Computed values

crystal	symmetry	case	functional	remark	result
diamond cubic Si	Fd-3m	In on Si's site next to interstitial Ni, net spin 1 μB at charge 0 and 0 μB at charge -1, in a metastable form at charge -1	HISS	such values missed their lab check	relaxation energy in charge state 0, from the equilibrium geometry of charge state -1 0.11 eV; Huang–Rhys S of the final charge state 0 after a vertical transition at the geometry of charge state -1 5.1; accepting-mode phonon energy ħΩ for charge state 0, along the 0/-1 configuration coordinate 22 meV; relaxation energy in charge state -1, from the equilibrium geometry of charge state 0 0.11 eV; Huang–Rhys S of the final charge state -1 after a vertical transition at the geometry of charge state 0 4.8; accepting-mode phonon energy ħΩ for charge state -1, along the 0/-1 configuration coordinate 23 meV
HfZrO4	Pc	Al on Zr's site next to interstitial H, net spin 1 μB at charge -1 and 0 μB at charge -2, in a metastable form at charge -1	DD-r2SCAN	one charge is never the lowest (negative U); such values missed their lab check	relaxation energy in charge state -1, from the equilibrium geometry of charge state -2 1.94 eV; Huang–Rhys S of the final charge state -1 after a vertical transition at the geometry of charge state -2 70; accepting-mode phonon energy ħΩ for charge state -1, along the -1/-2 configuration coordinate 25 meV; relaxation energy in charge state -2, from the equilibrium geometry of charge state -1 2.48 eV; Huang–Rhys S of the final charge state -2 after a vertical transition at the geometry of charge state -1 75; accepting-mode phonon energy ħΩ for charge state -2, along the -1/-2 configuration coordinate 31 meV
4H-carborundum	-	Cl at the C position paired with a C-on-Si antisite (Cl_C–C_Si), C_h–Si_k site pair, total magnetization 0 μ_B (q = +1) and 1 μ_B (q = 0)	DFT (r2SCAN)	depends on the cell's size; from an extrapolated curve; such values missed their lab check	relaxation energy in charge state 0, from the equilibrium geometry of charge state +1 0.55 eV; Huang–Rhys S of the final charge state 0 after a vertical transition at the geometry of charge state +1 11
diamond (carbon)	-	Tc substitutional (Tc_C), N↑ − N↓ equivalent to 2 μB at q = +1 and 1 μB at q = 0	HISS	such values missed their lab check	relaxation energy in charge state +1, from the equilibrium geometry of charge state 0 0.04 eV; Huang–Rhys S of the final charge state +1 after a vertical transition at the geometry of charge state 0 0.37; accepting-mode phonon energy ħΩ for charge state +1, along the +1/0 configuration coordinate 98 meV; relaxation energy in charge state 0, from the equilibrium geometry of charge state +1 0.04 eV; Huang–Rhys S of the final charge state 0 after a vertical transition at the geometry of charge state +1 0.38; accepting-mode phonon energy ħΩ for charge state 0, along the +1/0 configuration coordinate 98 meV
rock-salt magnesium monoxide	-	Zn at the Mg position (Zn_Mg), N↑ − N↓ equivalent to 1 μB at q = +1 and 0 μB at q = 0	HISS	from an extrapolated curve; such values missed their lab check	relaxation energy in charge state +1, from the equilibrium geometry of charge state 0 0.88 eV; Huang–Rhys S of the final charge state +1 after a vertical transition at the geometry of charge state 0 13
zinc-blende CdTe	F-43m	interstitial Te, net spin 0 μB at charge +2 and 1 μB at charge +1	DFT (r2SCAN)	the same atoms are lower as another defect; one charge would lose its carrier to a band; from an extrapolated curve; such values missed their lab check	relaxation energy in charge state +2, from the equilibrium geometry of charge state +1 0.79 eV
β-trisilicon tetranitride	-	O in an interstitial position paired with O in an interstitial position (O_i–O_i), overall spin moment 0 μB when the defect charge is 0, 1 μB when it is -1, metastable arrangement when it is 0	DD-r2SCAN	such values missed their lab check	relaxation energy in charge state 0, from the equilibrium geometry of charge state -1 1.29 eV; Huang–Rhys S of the final charge state 0 after a vertical transition at the geometry of charge state -1 24; accepting-mode phonon energy ħΩ for charge state 0, along the 0/-1 configuration coordinate 49 meV; relaxation energy in charge state -1, from the equilibrium geometry of charge state 0 1.22 eV; Huang–Rhys S of the final charge state -1 after a vertical transition at the geometry of charge state 0 23; accepting-mode phonon energy ħΩ for charge state -1, along the 0/-1 configuration coordinate 48 meV
zinc-blende ZnS	F-43m	Au at the Zn position (Au_Zn), N↑ − N↓ equivalent to 2 μB at q = +1 and 1 μB at q = 0	DFT (r2SCAN)	from an extrapolated curve; such values missed their lab check	relaxation energy in charge state +1, from the equilibrium geometry of charge state 0 0.15 eV; Huang–Rhys S of the final charge state +1 after a vertical transition at the geometry of charge state 0 10